DFT results

Task: estimate the r²SCAN result for Ti3Cu4Si4 (Immm).
Answer: elastic modulus c11 262 GPa, elastic modulus c12 108 GPa, elastic modulus c13 96.6 GPa, elastic modulus c22 241 GPa, elastic modulus c23 95.5 GPa and elastic modulus c33 293 GPa

Q: What does r²SCAN give for Fe5Pt3 (Cmmm)?
A: The elastic modulus c44 is 82.6 GPa, the elastic modulus c55 is 87.7 GPa and the elastic modulus c66 is 71.5 GPa.

Q: What does r²SCAN+rVV10 give for AgCu2AsTe4 (I-42m)?
A: The elastic modulus c11 is 71.9 GPa, the elastic modulus c12 is 49.8 GPa, the elastic modulus c13 is 47.6 GPa, the elastic modulus c33 is 68.1 GPa, the elastic modulus c44 is 25.4 GPa and the elastic modulus c66 is 28.8 GPa.

Q: What does r²SCAN+rVV10 give for SnGe2S6 (C2/c)?
A: The elastic modulus c44 is 18.6 GPa, the elastic modulus c55 is 18.9 GPa, the elastic modulus c66 is 32.5 GPa, the elastic modulus c15 is 10.9 GPa, the elastic modulus c25 is 2.9 GPa and the elastic modulus c35 is -3.4 GPa.